DFT results

crystal; space group; case; method; remark; conduction band minimum below the vacuum level [eV]; measured
(001) SnO2 surface; #62; t_film = 11.3 Å; HSE; -; 6.20; SnO2 (P42/mnm): electron affinity 4.8 eV
(110) Fr2TlRhF6 surface; #225; t_film = 13.1 Å; TM; -; 2.72; -
(11-20) CsMoTeO6 surface; #149; t_film = 5.4 Å; HSE; doubtful; 4.63; -
AlGeO3; P-31m; (10-10) surface, 4.2 Å film; vdW-DF; -; 3.83; -
(11-20) HgZn4Se2Te3 surface; #160; t_film = 8.5 Å; EV93; -; 3.33; -
(010) Rb2HOBr surface; #11; t_film = 8.8 Å; HSE; -; 1.21; -
(11-20) CdHgTe2 surface; #156; t_film = 6.9 Å; GGA-PBEsol; -; 3.87; -
(110) SrSbS2I surface; #11; t_film = 16.8 Å; r²SCAN; -; 3.94; -
Mo3S2SeTe3; #8; two-dimensional structure, thickness of 2 layers; HISS; doubtful; 4.79; -
(010) Ga5PAs3Sb surface; #44; t_film = 6.1 Å; r²SCAN; -; 4.76; -
ZrPtSSe3; -; Sn at the Zr position in a sheet, 1 out of 6; BLYP; doubtful; 4.63; -
(10-11) MgHfO3 surface; #148; t_film = 8.7 Å; WC; -; 2.50; -